Simulation summary

With SevenNet-0 (machine-learned potential), we obtain for scandium sesquioxide [Pbcn, #60] an energy relative to the Pbca phase of 15.14 meV atom⁻¹.
With PBEsol, we obtain for orthorhombic lanthanum orthotantalate an energy relative to the Pbca phase of -12.88 meV atom⁻¹.
With LDA, we obtain for rutile SnO2 [P42/mnm] (remark: doubtful: it includes the strain energy of another functional's geometry) an energy relative to the Pbca phase of -63.92 meV atom⁻¹.